Simulation summary

crystal & symmetry & case & method & remark & result \\
\hline
KYbBr$_{3}$ & No. 221 & - & DFT-PBEsol & - & electron effective mass m* 0.36 mₑ \\
Mn$_{2}$Fe$_{3}$Al$_{4}$ & No. 164 & at 8 GPa & mBEEF & doubtful: the cells may be in different spin or electronic states, so their differences needn't come from the stated change & net spin moment 0.96 μB per atom \\
CdBi$_{2}$S$_{4}$ & No. 166 & +1.5% uniaxial strain along [1-100], other dimensions held & PBEsol+D3(BJ) & - & m$_{h}$* (harmonic average over directions) 0.359 mₑ; E(ε) − E(0) 1.798 meV per atom; uniaxial tensile stress (negative in compression) 1.648 GPa \\
ZrMn2Cd3 & P4/mmm & - & MACE-MPA-0 (machine-learned potential) & doubtful: it relaxed to a cell whose proportions differ from the given one's by over 8% & formation energy per atom 0.13 eV atom⁻¹ \\